How well do first-principles methods describe tetragonal TlSe (I4/mcm)?

Debye temperature. Calculations give 132 K with rVV10, 138 K with vdW-DF3-opt2, 129 K with HSE06, 114.8 K with PBE, 145 K with revTPSS, 131 K with PBE0, 147 K with LDA, 122 K with LAK, 137 K with PBEsol, 146 K with revPBE+D3, 136 K with rev-vdW-DF2, 134 K with r²SCAN, 133 K with optB88-vdW and 144 K with r2SCAN+D3. Experiment gives 180 K (tetragonal).